Computed values

[rev-vdW-DF2] B2CTe (P3m1), atomically thin sheet, 2-layer slab: D(E) averaged from about 0.2 eV below to about 0.2 eV above EF = 0.279 states/eV per atom
[PET-OMat-S (machine-learned potential)] AlN (Fm-3m), (110) surface, 11.5 Å film: specific surface energy = 3.12 J/m2